Simulation summary

Task: estimate the ωB97X-D3(BJ) result for the gas-phase protonolysis transition state [AlH(CH3)2 + CH3CH(CH3)OH → AlH(CH3CH(CH3)O)(CH3) + CH4] (singlet reaction channel).
Answer: Al-C distance (breaking bond) 2.14 Å, Al-C Mayer bond order (breaking bond) 0.66, H-O distance (breaking bond) 1.20 Å, H-O Mayer bond order (breaking bond) 0.45, Al-O distance (forming bond) 1.87 Å and Al-O Mayer bond order (forming bond) 0.62

Task: estimate the ωB97X-D3(BJ) result for an intermediate in the gas-phase ligand-exchange reaction TaH(CH3)2Cl2 + AlH3 → TaH2(CH3)Cl2 + AlH2(CH3) (spin singlet, original and newly formed bonds coexisting).
Answer: Al-C distance (bond that the reaction forms) 2.13 Å and Al-C Mayer bond order (bond that the reaction forms) 0.56

Task: estimate the ωB97X-D3(BJ) result for the pre-reactive complex for the protonolysis reaction Al(CH3O)2(CH3) + CH3OH → Al(CH3O)3 + CH4 in the gas phase (spin-zero state).
Answer: Al-C distance (bond that the reaction breaks) 1.95 Å, Al-C Mayer bond order (bond that the reaction breaks) 1.10, H-O distance (bond that the reaction breaks) 0.97 Å, H-O Mayer bond order (bond that the reaction breaks) 0.91, Al-O distance (bond that the reaction forms) 1.98 Å and Al-O Mayer bond order (bond that the reaction forms) 0.50

Q: What does ωB97X-D3(BJ) give for the transition state for the gas-phase protolysis reaction Al(CH3)(OH)Cl + H2O → Al(OH)2Cl + CH4 (singlet reaction channel)?
A: The Al-C distance (breaking bond) is 2.09 Å, the Al-C Mayer bond order (breaking bond) is 0.71, the H-O distance (breaking bond) is 1.21 Å, the H-O Mayer bond order (breaking bond) is 0.46, the Al-O distance (forming bond) is 1.84 Å and the Al-O Mayer bond order (forming bond) is 0.73.

Task: estimate the ωB97X-D3(BJ) result for the reactant complex of the gas-phase reaction Al(CH3CH(CH3)O)(CH3)2 + SiCl(OSiH3)3 → Al(CH3CH(CH3)O)(CH3)Cl + Si(CH3)(OSiH3)3 (singlet; second reactant: a molecular model of a chloride; surface modeled: silica).
Answer: Al-C distance (bond that the reaction breaks) 1.95 Å, Al-C Mayer bond order (bond that the reaction breaks) 1.15, Si-Cl distance (bond that the reaction breaks) 2.03 Å, Si-Cl Mayer bond order (bond that the reaction breaks) 1.20, Al-Cl distance (bond that the reaction forms) 4.41 Å and Al-Cl Mayer bond order (bond that the reaction forms) 0.00

Q: What does ωB97X-D3(BJ) give for the gas-phase ligand exchange MnCp2 + Al(CH3)3 → Mn(CH3)Cp + Al(CH3)2Cp?
A: The Al-C distance (reacting bond in the second reactant) is 1.96 Å, the Al-C Mayer bond order (reacting bond in the second reactant) is 1.05 and the Hirshfeld charge on the Al in the second reactant is 0.59 e.